| Crystal | Case | Functional | Remark | Binding energy (positive if bound) relative to 2 separate atoms of interstitial F 5.3 Å into the amorphous SiO2 (Fermi level at the VBM of Si0.75Ge0.25) [eV] | Binding energy (positive if bound) relative to 2 separate atoms of interstitial F 5.3 Å into the amorphous SiO2 (Fermi level at mid-gap of Si0.75Ge0.25) [eV] | Binding energy (positive if bound) relative to 2 separate atoms of interstitial F 5.3 Å into the amorphous SiO2 (Fermi level at the CBM of Si0.75Ge0.25) [eV] |
|---|---|---|---|---|---|---|
| O vacancy with added 2 F near the interface of SiO2 on Si0.75Ge0.25(001) strained to Si | 0.4 Å deep in a-SiO₂, measured from interface 1 | r²SCAN | one site in one model; not checked against measurements | 3.89 | 3.32 | 2.75 |